Simulation summary

With r2SCAN+SOC, we obtain for PdZnIn4 [P4/mmm] (remark: doubtful: it includes the strain energy of another functional's geometry) an E_f of -0.26 eV atom⁻¹.

With PBEsol, we obtain for NiCo₂Ru [P4/mmm, No. 123] an E_f of 0.15 eV atom⁻¹.

Calculations on Ag₂TeI₆ [P-31m, No. 162] with r2SCAN (remark: doubtful: it includes the strain energy of another functional's geometry) yield an E_f of -0.37 eV atom⁻¹.

Calculations on Pb₂SnSe₄ [Cm, No. 8] with OFR2 (remark: doubtful: it includes the strain energy of another functional's geometry) yield an E_f of -0.40 eV atom⁻¹.

With OFR2, we obtain for Sn₂Mg₅ [Ibam, No. 72] (remark: doubtful: it includes the strain energy of another functional's geometry) an E_f of -0.13 eV atom⁻¹.

With SCAN, we obtain for AgCaSr [I4mm, No. 107] (remark: doubtful: it includes the strain energy of another functional's geometry) an E_f of -0.21 eV atom⁻¹.

With r2SCAN+rVV10, we obtain for ilmenite-type MnNaCl₃ an E_f of -1.87 eV atom⁻¹. In experiments on it, the formation enthalpy is -1.86 eV/atom (298 K, solution calorimetry).

With LDA, we obtain for La4FeCuCo2Ge8 [Cm] (remark: doubtful: it includes the strain energy of another functional's geometry) an E_f of -0.65 eV atom⁻¹.

Calculations on Cr3Si-type NiV₃ with RPA@r2SCAN yield an E_f of -0.13 eV atom⁻¹.

With r2SCAN+D3(BJ), we obtain for Zn₂Ta₃N [P4₁32, No. 213] an E_f of -0.64 eV atom⁻¹.

With r2SCAN+SOC, we obtain for SnIn₂Ag₂ [P4/mbm, No. 127] (remark: doubtful: it includes the strain energy of another functional's geometry) an E_f of 0.09 eV atom⁻¹.

Calculations on HfPb₄Ba₂O₈ [I4/mmm, No. 139] with PBEsol yield an E_f of -1.98 eV atom⁻¹.

With r2SCAN, we obtain for CdAg₂GeSeTe₃ [Cm, No. 8] an E_f of -0.24 eV atom⁻¹.

Calculations on Al₃PtRhRu [Amm2, No. 38] with mBEEF (remark: doubtful: it includes the strain energy of another functional's geometry) yield an E_f of -1.18 eV atom⁻¹.

With PBEsol, we obtain for ordered Zr₀.₄Ti₀.₆C [Immm, No. 71] an E_f of -0.86 eV atom⁻¹.

With HSE06, we obtain for Al₄NiLa₂Ge₂ [I4/mmm, No. 139] (remark: doubtful: it includes the strain energy of another functional's geometry) an E_f of -0.70 eV atom⁻¹.

Calculations on Al₄CuCo₂Pt [I4/mmm, No. 139] with r2SCAN yield an E_f of -0.60 eV atom⁻¹.

With SevenNet-l3i5 (machine-learned potential), we obtain for PbZnPt₃Sb [Amm2, No. 38] an E_f of -0.33 eV atom⁻¹.

Calculations on Sr2PtI [P21/m] with PBEsol yield an E_f of -1.16 eV atom⁻¹.

Calculations on Fe₄TaHf [F-43m, No. 216] with r2SCAN yield an E_f of -0.16 eV atom⁻¹.

Calculations on MgSn₂O₃ [Pmn2₁, No. 31] with HSE06 yield an E_f of -1.57 eV atom⁻¹.

With r2SCAN, we obtain for Sc3Co2RhPt6 [C2/m] an E_f of -0.91 eV atom⁻¹.

With LDA, we obtain for CsH₂N [P2₁/m, No. 11] (remark: doubtful: it includes the strain energy of another functional's geometry) an E_f of -0.66 eV atom⁻¹. In experiments on CsH2N (P4/nmm), the formation enthalpy is -28.2 kcal/mol, or -0.306 eV/atom (298 K).

Calculations on ZnSc₆Sb₂ [P-62m, No. 189] with HSE06 (remark: doubtful: it includes the strain energy of another functional's geometry) yield an E_f of -0.66 eV atom⁻¹.